HISS predicts that the (10-10) face of CaZnO2 (calcium zinc oxide) (P3121, no. 152) (15.7 Å film) has a theoretical smallest direct gap of 4.484 eV.

HISS+SOC predicts that Zn2CdSTe2 (Imm2, no. 44) has a theoretical smallest direct gap of 1.735 eV and a hole mass (harmonic mean over directions) of 0.263 m_e.

LDA predicts that a sheet of CdAt2 (R-3m) (4 layers) has a theoretical smallest direct gap of 1.323 eV.

HSE06 gives the (010) face of Ga2InAs2Sb (Cm, no. 8) (4.2 Å film) a theoretical smallest direct gap of 2.204 eV.